{"formula": "double perovskite Ba2LuSbO6", "case": "(100) facet, terminated by O over 2 Ba and, on the other side, terminated by LuSbO4 over O", "xc": "r²SCAN", "mean E_surf [J/m²]": 1.20, "energy of occupied surface states above the valence band maximum [eV]": 0.49, "unoccupied surface-state position below the conduction band edge [eV]": 1.59, "mean tensile surface stress averaged over in-plane directions [N/m]": 2.0}
{"formula": "RhBi2", "sg": "P21/c", "case": "(100) surface, ending in Bi over Rh", "xc": "r²SCAN", "work function [eV]": 4.41}
{"formula": "alpha-quartz silicon dioxide", "case": "oxygen divacancy (v_O–v_O)", "xc": "HSE06", "E(0/1-) - E_VBM [eV]": 7.33, "E_CBM - E(0/1-) [eV]": 0.46}
{"formula": "tetragonal Be2GeSiAs4", "sg": "I-4, #82", "case": "(110) facet, terminated by As over BeSi and, on the other side, terminated by BeGeAs2 over As", "xc": "r²SCAN", "mean E_surf [J/m²]": 0.96, "unoccupied surface-state position below the conduction band edge [eV]": 0.37, "mean tensile surface stress averaged over in-plane directions [N/m]": 0.7}